Formula & System & Theory & Remark & Result \\
\hline
atomic H coadsorbed with 9.9 preadsorbed Si atoms per nm² on Rh(111) & 1.01 nm² cell & rev-vdW-DF2 & - & net Bader charge on the adsorbate -0.62 e; work function change on adsorption -0.10 eV; highest harmonic wavenumber of the adsorbate 2078 cm-1 \\
AlMe2Cl adsorbed on Ru(0001), with a full layer of H in fcc hollows & coverage 0.99 per nm², intact & r2SCAN+rVV10 & - & net Bader charge on the adsorbate -0.01 e; work function change on adsorption 0.21 eV \\
H/β-Si$_{3}$N$_{4}$(10$\bar{1}$0) (4.5 NH$_{2}$ nm⁻², 4.5 NH nm⁻²) & coverage 0.76 per nm² & r2SCAN+rVV10 & a self-trapped state could be lower & net Bader charge on the adsorbate 0.48 e; vacuum level shift on adsorption 0.81 eV; magnitude of the adsorbate's Hirshfeld spin moment 0.02 μB \\
CHCHO on Mo(111) & - & rev-vdW-DF2 & - & net Bader charge on the adsorbate -1.03 e; work function change on adsorption (one adsorbate per 1.2 nm²) -0.08 eV; highest harmonic wavenumber of the adsorbate 2951 cm-1 \\
ZrCp(NMe2)3 adsorbed on TiN(111), with a full layer of O in the places of the next N, and H on one O in three & coverage 0.62 per nm², intact & r2SCAN+rVV10 & an idealized termination; at best metastable, as a reacted form is lower in r2SCAN+rVV10 & net Bader charge on the adsorbate 0.03 e; work function change on adsorption -0.02 eV \\
TaH3Cp adsorbed on N-terminated ε-TaN(10-11) & - & rev-vdW-DF2 & - & net Bader charge on the adsorbate 0.11 e; work function change on adsorption (one adsorbate per 1.12 nm²) -0.68 eV; highest harmonic wavenumber of the adsorbate 3165 cm-1 \\
SiF$_{4}$/Si(111):CH$_{3}$, with each top-layer Si bonded to a single CH$_{3}$ & coverage 0.87 per nm², intact & r2SCAN+rVV10 & - & net Bader charge on the adsorbate -0.02 e; vacuum level shift on adsorption 0.05 eV \\
atomic O adsorbed on a free monolayer of MoS2, with one top S in 16 missing & coverage 0.72 per nm² & r2SCAN+rVV10 & - & net Bader charge on the adsorbate -1.05 e; vacuum level shift on adsorption 0.06 eV; magnitude of the adsorbate's Hirshfeld spin moment 0.00 μB \\
PH$_{3}$ on clean Si$_{0.5}$Ge$_{0.5}$(100)-p(2×2) with buckled dimers & coverage 0.82 per nm², intact & r2SCAN+rVV10 & one random arrangement of the alloy & net Bader charge on the adsorbate -0.03 e; vacuum level shift on adsorption -0.70 eV \\
OH(ads) on Ir(111) with an initial EtCp coverage of 1.9 per nm² & 1.61 nm² cell & rev-vdW-DF2 & - & net Bader charge on the adsorbate -0.47 e; work function change on adsorption 0.05 eV; highest harmonic wavenumber of the adsorbate 3617 cm-1 \\
adsorbed H atom on the bare (110) surface of copper & coverage 0.93 per nm² & r2SCAN+rVV10 & - & net Bader charge on the adsorbate -0.30 e; work function change on adsorption 0.07 eV; magnitude of the adsorbate's Hirshfeld spin moment 0.00 μB \\
Si2Cl6 adsorbed on W(110), with half a layer of O in threefold hollows (2×1) & coverage 0.88 per nm², intact & r2SCAN+rVV10 & at best metastable, as a reacted form is lower in r2SCAN+rVV10 & net Bader charge on the adsorbate -0.02 e; work function change on adsorption -0.28 eV \\
Al(CH3CH(CH2)CH3)(EtCp) adsorbed on Al/Ni-terminated NiAl(110) & - & rev-vdW-DF2 & - & net Bader charge on the adsorbate 0.32 e; work function change on adsorption (one adsorbate per 1.64 nm²) -0.45 eV; highest harmonic wavenumber of the adsorbate 3121 cm-1 \\
Sc(Me-amd) adsorbed on Sc/Si-terminated ScSi(010) (axes c < a < b) & Me-amd: N,N'-dimethylacetamidinate & rev-vdW-DF2 & the program warned about an electronic state & net Bader charge on the adsorbate -0.48 e; work function change on adsorption (one adsorbate per 1.16 nm²) 0.03 eV; highest harmonic wavenumber of the adsorbate 3036 cm-1 \\
ZrCp2Cl2 adsorbed on α-cristobalite SiO2(101) with 4.9 single silanols per nm² & coverage 0.61 per nm², intact & r2SCAN+rVV10 & - & net Bader charge on the adsorbate 0.06 e; vacuum level shift on adsorption -0.25 eV \\
hexafluorobutadiene adsorbed on fluorinated monoclinic ZrO2(-111), with 18.0 F per nm² & coverage 0.75 per nm², intact & r2SCAN+rVV10 & the surface is metastable, as it has a lower form & net Bader charge on the adsorbate 0.02 e; vacuum level shift on adsorption -0.33 eV \\
NbCl$_{5}$/anatase TiO$_{2}$(101) adsorption system with a bare substrate & coverage 0.86 per nm², intact & r2SCAN+rVV10 & at best metastable, as a reacted form is lower in r2SCAN+rVV10 & net Bader charge on the adsorbate -0.17 e; vacuum level shift on adsorption 0.57 eV \\
Al(C$_{2}$H$_{5}$)(acetylacetonate) adsorbed on Al/Co-terminated CoAl(110) & acac: acetylacetonate & rev-vdW-DF2 & the program warned about an electronic state & net Bader charge on the adsorbate -0.76 e; work function change on adsorption (one adsorbate per 1.6 nm²) -0.44 eV; highest harmonic wavenumber of the adsorbate 3025 cm-1 \\
cyclo[CH$_{2}$CH$_{2}$CH$_{2}$CHCH$_{2}$CH$_{2}$CHCH]* on Al/Ir-terminated IrAl(110) & - & rev-vdW-DF2 & - & net Bader charge on the adsorbate -0.42 e; work function change on adsorption (one adsorbate per 1.02 nm²) -0.97 eV; highest harmonic wavenumber of the adsorbate 2947 cm-1 \\
HfCl4 adsorbed on chlorinated α-Al2O3(0001), with 5.1 terminal Cl and 5.1 bridging OH per nm² & coverage 0.73 per nm², intact & r2SCAN+rVV10 & - & net Bader charge on the adsorbate -0.06 e; vacuum level shift on adsorption -0.18 eV \\
Al(CH$_{3}$)F adsorbate on RuAl(100), Al-terminated & - & rev-vdW-DF2 & - & net Bader charge on the adsorbate 0.28 e; work function change on adsorption (one adsorbate per 1.07 nm²) 0.14 eV; highest harmonic wavenumber of the adsorbate 3007 cm-1 \\
SiH$_{4}$ adsorbed on aminated monoclinic HfO$_{2}$ (001) with surface densities of 3.8 bridging NH$_{2}$ and 3.8 bridging OH per nm² & coverage 0.95 per nm², intact & r2SCAN+rVV10 & the surface is metastable, as it has a lower form & net Bader charge on the adsorbate 0.01 e; vacuum level shift on adsorption -0.05 eV \\
Cu(CF3C(O)CC(CF3)O)(cod) adsorbed on Al-terminated θ-CuAl2(001) & cod: 1,5-cyclooctadiene & rev-vdW-DF2 & some starts fell apart, so it may be short-lived & net Bader charge on the adsorbate -5.65 e; work function change on adsorption (one adsorbate per 1.83 nm²) 0.19 eV; highest harmonic wavenumber of the adsorbate 3037 cm-1 \\
AlH$_{3}$Cl on the γ-TiAl(110) surface terminated by Al & - & rev-vdW-DF2 & a bond is so stretched that an adsorbate may be little more than its pieces & net Bader charge on the adsorbate -1.78 e; work function change on adsorption (one adsorbate per 1.37 nm²) 0.45 eV; highest harmonic wavenumber of the adsorbate 1327 cm-1 \\
SiH$_{3}$SiH$_{2}$/NiSi(111) with mixed Ni/Si termination & - & rev-vdW-DF2 & - & net Bader charge on the adsorbate 0.05 e; work function change on adsorption (one adsorbate per 1.16 nm²) -0.09 eV; highest harmonic wavenumber of the adsorbate 2150 cm-1 \\
thiophene adsorbed on 4H-SiC(0001), with one OH on each top Si atom & coverage 1.02 per nm², intact & r2SCAN+rVV10 & an idealized termination & net Bader charge on the adsorbate 0.04 e; vacuum level shift on adsorption -0.06 eV \\
TiCl$_{4}$ on fluorinated cubic bixbyite Y$_{2}$O$_{3}$(111) with F_br at 3.1 nm⁻² & coverage 0.52 per nm², intact & r2SCAN+rVV10 & partly dissociated, with a bond stretched by over 18%; a bond of the surface opens & net Bader charge on the adsorbate -0.57 e; vacuum level shift on adsorption 1.12 eV \\
trimethylaluminium adsorbed on the Ge(111) surface with each topmost Ge bonded to a single Cl & coverage 0.80 per nm², intact & r2SCAN+rVV10 & - & net Bader charge on the adsorbate 0.01 e; vacuum level shift on adsorption 0.05 eV \\
Al(CH$_{3}$)$_{2}$BrCl adsorbate on Al$_{3}$Ta(110), Al-terminated & - & rev-vdW-DF2 & - & net Bader charge on the adsorbate -0.91 e; work function change on adsorption (one adsorbate per 1.4 nm²) 0.35 eV; highest harmonic wavenumber of the adsorbate 3012 cm-1 \\